[rev-vdW-DF2] Al-terminated RuAl(100) with N at the transition state for inward diffusion, the most weakly bound atom of an adsorbed layer of 9.8 N atoms/nm² (7 per cell), with the others left on the surface, between its most stable site up to 2.15 Å deep and that 2.15 to 4.3 Å deep (remark: the saddle leads to a state with another adatom moved): height h of N above the top atoms of the bare surface = -1.26 Å, nearest-neighbor N–Ru distance = 1.82 Å, nearest-neighbor N–Al distance = 2.00 Å, r(N···N) to the closest other N in the layer = 2.66 Å, N Bader charge = -1.41 e
[rev-vdW-DF2] N_Ni in NiSi(111) (Ni/Si-terminated, site depth 4.0 Å), unit cell with b < a < c, N leaves the site during geometry optimization: height h of N above the top atoms of the bare surface = -3.57 Å, Δr(N) relative to the lattice site = 1.13 Å, nearest-neighbor N–Si distance = 1.80 Å, nearest-neighbor N–Ni distance = 1.95 Å, N Bader charge = -2.09 e, largest shift in a host atom's position = 0.42 Å